r²SCAN+rVV10 predicts that MgMnW₂O₈ (P1̄) (2/2 superlattice) (remark: not the ground state) has a largest atomic spin magnetic moment of 4.233 μB.
LDA gives a sheet of CrSCl a largest atomic spin magnetic moment of 2.750 μB.
HSE06 gives GdLuO₃ (P3̄m1) (2/2 superlattice) a largest atomic spin magnetic moment of 6.841 μB.
AM05 gives TiAg (Pmma) (remark: doubtful: the result may owe much to the strain of another method's geometry) a largest atomic spin magnetic moment of 0.660 μB.
v2-sregTM predicts that AmI3 (P63/m) has a largest atomic spin magnetic moment of 6.278 μB.
HISS gives Gd2VAsO8 (Pmma) (2 + 2 superlattice) a largest atomic spin magnetic moment of 6.940 μB.
rev-vdW-DF2 gives MnPtSe2S2 (Cm) (1 + 1 superlattice) a largest atomic spin magnetic moment of 2.770 μB.
r²SCAN gives HfTiFe8Zn2 (P-4m2) (2 + 2 superlattice) (remark: doubtful: differences from other cells or methods may come from unequal k-meshes, smearings or other settings) a largest atomic spin magnetic moment of 2.039 μB.
r²SCAN+rVV10 predicts that a sheet of NpO₂F₂ (parallel bilayer, O-on-F stacking) has a largest atomic spin magnetic moment of 1.108 μB and a binding energy per unit area between the two layers of 0.179 J/m2.
TASK predicts that DyAsO₄ (I4₁/amd) has a largest atomic spin magnetic moment of 4.819 μB.